PBEsol predicts that triclinic ordered PdAl₀.₅Ga₀.₅Te₄ (P1̄) has a K_0 of 63 GPa.
PBEsol gives rhombohedral HgPbCl₆ (R3̄) a K_0 of 19 GPa.
PBEsol gives cubic LiMgHgBi (F4̄3m) a K_0 of 43 GPa.
PET-MAD-S 1.6+D3(BJ) (machine-learned potential) predicts that Cs2KRbSeS (I212121) has a K_0 of 16 GPa.
HSE06+D3(BJ) predicts that LaAt3 (Cmcm) has a K_0 of 24 GPa.
PBEsol gives hexagonal Mn₂N (P6₃/mmc) a K_0 of 353 GPa.
MACE-MPA-0 (machine-learned potential) gives Ag2HgCl2Br2 (C2) a K_0 of 8 GPa.
PBEsol predicts that cubic Rb₃RhH₆ (Fm3̄m) has a K_0 of 25 GPa.
PBEsol gives tetragonal CaTiGa (P4/nmm) a K_0 of 52 GPa.
PET-MAD-S 1.6 (machine-learned potential) predicts that tetragonal Ca₂Ir₂AlSi (P4mm) has a K_0 of 57 GPa.
PBEsol predicts that rhombohedral Y₂TeH₄ (R3̄m) has a K_0 of 81 GPa.
HSE06+D3(BJ) gives monoclinic ordered Hf₀.₂₅Ti₀.₇₅NBr (Pm) a K_0 of 66 GPa.
PBEsol gives orthorhombic CaGa₂O₄ (Cmcm) a K_0 of 176 GPa.
PBEsol gives trigonal MgBe₂F₆ (P3̄1m) a K_0 of 123 GPa.
PBEsol predicts that tetragonal Mg₅OSe₄ (I4̄m2) has a K_0 of 56 GPa.
HSE06 gives cubic IrCu (Pm3̄m) a K_0 of 254 GPa.
PET-OMat-S (machine-learned potential) predicts that orthorhombic PtZn₂Cu (Cmmm) has a K_0 of 142 GPa.
GFN1-xTB (tight binding) predicts that orthorhombic PbGeSi₆ (Amm2) has a K_0 of 62 GPa.
PET-OMAD-S (machine-learned potential) predicts that monoclinic BaPbC₄N₄S₄ (C2) has a K_0 of 22 GPa.
PET-OMat-S (machine-learned potential) predicts that monoclinic Y₂CoGe₃ (Cm) has a K_0 of 85 GPa.
PBEsol predicts that hexagonal ScPtGa (P6̄m2) has a K_0 of 128 GPa.
PBEsol predicts that NbTi2SiC4 (P3m1) has a K_0 of 186 GPa.
PET-MAD-S 1.6 (machine-learned potential) gives triclinic ordered TaSb₀.₂₅As₁.₇₅ (P1) a K_0 of 118 GPa.
MACE-MPA-0 (machine-learned potential) gives rhombohedral Ti₂V₃Mn (R3̄m) a K_0 of 155 GPa.